Simulation summary

PBEsol on r2SCAN+rVV10 geometries gives a free-standing (10-11) film of 6 cation layers cut from hexagonal (P-3m1) La2O3 (indexed on a 3.9 × 3.9 × 6.1 Å cell, 2×1 cell, with 3 H2O taken up on each face per 55 Å² cell) (remark: not checked against measurements) a ΔE with bulk hexagonal (P-3m1) and free H2O at 0 K as references of -99.2 meV per cation.